Compound & Case & Method & Remark & Result \\
\hline
V_Si close to the interface between nitrided SiO₂ and the polar faces of 4H-SiC & 3.2 Å into the 4H-SiC from interface 1, the Si face, (0001), of 4H-SiC against nitrided SiO2, at a site bonded to 4 C & HISS & one site in one model; the defect moves or rebonds away from this site; its rebonding leaves an atom further out short of a bond; the same calculation in HSE06 missed its lab check & thermodynamic transition level ε(+2/+1) relative to the 4H-SiC valence band maximum 1.16 eV \\
C dangling bond (backed by three Si) with added OH near the interface of Al2O3 on 4H-SiC(0001) & 1.1 Å into the 4H-SiC from interface 2, the C face, (000-1), of 4H-SiC against Al2O3 & r²SCAN & one site in one model; one charge is only metastable; a lower structure may be missing; the passivant also bonds to other atoms; the passivant doesn't stay bonded at the defect; the defect moves or rebonds away from this site; its depth differs with its charge; the same calculation in HSE06 missed its lab check & thermodynamic transition level ε(+1/0) relative to the 4H-SiC valence band maximum -0.02 eV \\